Simulation summary

According to HSE06 hybrid DFT, Ca<sub>3</sub>Li<sub>2</sub>P<sub>4</sub>Zn<sub>2</sub> (P-3m1, No. 164) has a C13 of 28.95 GPa, a C33 of 101.5 GPa, a C44 of 43.48 GPa, an isotropic Poisson ratio (VRH) of 0.193, a polycrystalline longitudinal sound velocity of 6.367 km s⁻¹ and a transverse acoustic velocity v<sub>T</sub> in polycrystalline form of 3.927 km s⁻¹.